Simulation summary

hybrid DFT (HSE06) run on Ta3Mn8Cd [P3m1] finished: calculated E_g = 0.00 eV
evGW0@r2SCAN run on calcium palladium oxide CaPdO3 [No. 186] finished: calculated E_g = 3.75 eV
GW (G0W0@LDA) run on ordered Al0.5Ga0.5N [No. 156] finished: calculated E_g = 4.36 eV
OFR2 run on Ta5W3 [R32], +2% uniaxial strain along [0001], other dimensions held finished: calculated E_g = 0.00 eV
DFT (r2SCAN) run on intermetallic V4Mn5 [No. 139], +1.5% shear strain between [001] and [100] finished: calculated E_g = 0.00 eV
DFT (r2SCAN) run on intermetallic VCo3 [No. 194], -3% biaxial strain in the (0001) plane finished: calculated E_g = 0.00 eV
rev-vdW-DF2 run on V2GaC MAX phase, +2% biaxial strain in the (0001) plane finished: calculated E_g = 0.00 eV
MGGAC run on Ca2HgO2Cl2 [C2/m] finished: calculated E_g = 4.23 eV
DFT (PBEsol) run on ordered Ta0.25Nb0.75As0.5P0.5 [No. 5], +3% biaxial strain in the (001) plane finished: calculated E_g = 0.00 eV
HISS+SOC run on Sc4SiSe2S [No. 65] finished: calculated E_g = 0.00 eV
hybrid DFT (HSE06) run on hafnium aluminum fluoride HfAl2F8 [No. 12], on the lattice of HfGa2F8 finished: calculated E_g = 3.92 eV
WC run on intermetallic TiNi5Cu2 [No. 139] finished: calculated E_g = 0.00 eV
DFT (PBEsol) run on SnSiC4As8 [P-43m] finished: calculated E_g = 0.00 eV
DFT (r2SCAN) run on hafnium tantalum vanadium oxide HfTaV2O6 [No. 146], at 10 GPa finished: calculated E_g = 0.00 eV
hybrid DFT (HSE06) run on HgPbZnCdS4 [Cm] finished: calculated E_g = 2.04 eV
hybrid DFT (HSE06) run on FrNa2LiCu2P2 [No. 12], at 2 GPa finished: calculated E_g = 1.09 eV
DFT (r2SCAN) run on zinc tin selenide ZnSnSe [No. 156] finished: calculated E_g = 0.00 eV
hybrid DFT (HSE06) run on ordered Ga0.5Al0.5As0.75Sb0.25 [No. 156] finished: calculated E_g = 0.61 eV
HISS run on lithium niobium oxide LiNb13O33 [No. 12], +1.5% shear strain between [100] and [010] (remark: doubtful: the cells may differ in a second way, such as a distortion that only some of them made, so their differences needn't come from the stated change) finished: calculated E_g = 3.98 eV
AM05 run on V3Nb5 [P4/mmm] finished: calculated E_g = 0.00 eV
r2SCAN+rVV10 run on Mg4Au3Pb [R-3m] finished: calculated E_g = 0.00 eV
rev-vdW-DF2 run on copper indium bromide CuInBr4 [No. 12], +2.4% biaxial strain in the (100) plane finished: calculated E_g = 0.26 eV
HSEsol run on CsUTiTe5 [Pmma], +2.4% biaxial strain in the (001) plane finished: calculated E_g = 0.00 eV
HSE06+D3 run on C10H8N2 [P21/c], +3% uniaxial strain along [001], other dimensions held finished: calculated E_g = 4.23 eV